According to HSE06 hybrid DFT, InB2NAs2 [P3m1] (remark: doubtful: it includes the strain energy of another functional's geometry) has a formation energy of 0.18 eV per atom.
At the r2SCAN meta-GGA level, Sr2Ga2O5 [Immm] shows a volume of 20.8 Å³ per atom.
At the MACE-MPA-0 (machine-learned potential) level, ZnNi5 [P-62m] shows a formation energy of -0.06 eV per atom.
At the GGA-PBEsol level, Ti4NbCo5 [P4/mmm] (at 12 GPa) shows a change in volume of -5.093 %.
According to r2SCAN meta-GGA, CaMo₂O₄ [#141] has a formation energy of -2.23 eV per atom.
According to r2SCAN meta-GGA, Y₂ReRu₂ [#71] has a bulk modulus of 149 GPa.
At the GGA-PBEsol level, InAl₂B₂As₅ [#1] (P1 chemical order, 63% hetero-pairs) shows a formation energy of -0.07 eV per atom.
At the MS0 level, Au₃Cu₃P₂S₈ [#1] (remark: doubtful: it includes the strain energy of another functional's geometry) shows a formation energy of -0.11 eV per atom.
According to SevenNet-l3i5 (machine-learned potential), WSn₂Se₆ [#187] (remark: doubtful: it includes the strain energy of another functional's geometry) has a formation energy of -0.20 eV per atom.
At the LAK level, Mg5Zr3 [I4/mmm] (-4.5% biaxial strain in the (001) plane, other dimensions held) shows a density of states within about 0.2 eV of the Fermi level of 0.801 states/eV per atom.
According to SG4, Ti₃Mo₅ [#123] has a formation energy of -0.12 eV per atom.
At the HSE06+D3(BJ) level, Pd₃Nb₂S₈ [#164] shows a formation energy of -0.73 eV per atom.
According to PBEsol+DMFT, Sc3CoPt2 [P4/mmm] (+0.75% biaxial strain in the (001) plane) has a largest lasting moment of a d shell in the paramagnet of 0.493 μB, a largest instantaneous moment of a d shell of 1.516 μB and a mass enhancement of the quasiparticles of 1.478.
According to GGA-PBEsol, SrZnGa₂ [#63] has a lattice constant a of 4.606 Å, a lattice constant b of 10.63 Å, a lattice constant c of 6.750 Å, a density of 5.879 g/cm³ and a mean distance to the nearest neighbour of 2.770 Å.
According to r2SCAN meta-GGA, SrRhAg₂F₈ [#119] has a spin polarisation near the Fermi level of 88.23 % and a largest spin moment on one atom of 0.997 μB.
At the PET-OMat-S (machine-learned potential) level, Cu2ZnZrSe4 [Ama2] shows a formation energy of -0.64 eV per atom.
According to PET-MAD-S 1.6 (machine-learned potential), strontium indium sulfide [#97] has a bulk modulus of 35 GPa.
According to r2SCAN meta-GGA, ordered Hf₀.₂₅Zr₀.₇₅O₂ [#12] has a density of 6.291 g/cm³, a mean distance to the nearest neighbour of 2.090 Å, a lattice constant a of 9.709 Å, a lattice constant b of 6.493 Å, a lattice constant c of 4.858 Å and a β of the conventional cell of 90.06 °.
According to HSE06+D3, NaTlBr₂Cl₂ [#8] has a mean distance from the Na site to its 6 nearest neighbours of 2.891 Å.
At the HISS level, Na₂CoS₂ [#72] (remark: doubtful: it relaxed to a cell whose proportions differ from the given one's by over 8%) shows a largest spin moment on one atom of 2.616 μB.
At the LDA (VWN) level, W4Mo3 [I4/mmm] (remark: doubtful) shows a density of states within about 0.2 eV of the Fermi level of 0.505 states/eV per atom.
At the GGA-PBEsol level, Cu₂NBr [#187] (cell parameters taken from Cu₂NI) shows a theoretical band gap of 0.00 eV.
At the r2SCAN meta-GGA level, cubic double perovskite strontium aluminum niobate (uniaxially strained by +1.2% along [111]) (remark: doubtful: the result may have an error that comes from the set-up or the analysis) shows an electron effective mass of 0.96 electron masses.
According to GGA-PBEsol, Sc₅Sb₄Se [#87] (cell parameters taken from Sc₅Sb₄Te) has a density of states within about 0.2 eV of the Fermi level of 0.288 states/eV per atom, a shear modulus (Hill average) of 39.01 GPa, a Young's modulus (Hill average) of 97.11 GPa, an elastic constant C11 of 134.1 GPa, an elastic constant C12 of 34.74 GPa and an elastic constant C13 of 19.95 GPa.
According to r2SCAN meta-GGA, SrMnSO₆ [#149] has a volume of 11.7 Å³ per atom.
At the DFT-LDA level, SnCdSeTe [#186] shows a volume of 30.6 Å³ per atom.
At the mBEEF level, scandium(III) selenide [#62] (remark: doubtful: it includes the strain energy of another functional's geometry) shows a formation energy of -1.70 eV per atom.
At the r2SCAN+D3(BJ) level, CHN₅O₃ [#9] (uniaxially strained by -2.4% along [001]) (remark: doubtful) shows an electron effective mass of 8.36 electron masses.
According to TASK, CsRbMgI₄ [#107] has a theoretical band gap of 4.89 eV.
At the LDA+U level, FeGaO3 [P63/mmc] (spins up-down-up-down) shows a largest spin moment on one atom of 4.284 μB and an energy relative to the parallel start of -1.914 meV per Fe atom. Experiment gives FeGaO3 (Pc2_1n, Pna21) an ordered moment of 3.9 μB (for Fe, Fe1 site).
According to GGA-PBEsol, K₃MnCl₅ [#140] has a formation energy of -1.69 eV per atom.
According to r2SCAN+D3(BJ), TiPtS₂Te₂ [#10] has a lattice constant a of 6.177 Å, a lattice constant b of 3.596 Å, a lattice constant c of 6.526 Å, a density of 6.610 g/cm³, a mean distance to the nearest neighbour of 2.512 Å and a β of the conventional cell of 103.0 °.